With PBEsol ΔSCF on r2SCAN+rVV10 geometries, we obtain for a surface Rh atom (bonded to 9 Rh, and to Ti of the adsorbate; level with the adsorbate-free surface's top heavy atom; one of 2 alike) beside the adsorbed product of the step TiCl3* → TiCl2* + Cl* (earlier: TiCl4 dissociates at its bond to Cl) on bare Rh(111) surface (surface concentration Γ = 1.01 nm⁻²) (remark: its lab check passed, but had no case like this; the product may have lower forms) a binding energy of the Rh 3d5/2 photoemission line (zero at the Fermi level, calibrated using one measured line) of 307.00 eV and a Rh 3d5/2 CLS relative to the substrate component of -0.22 eV.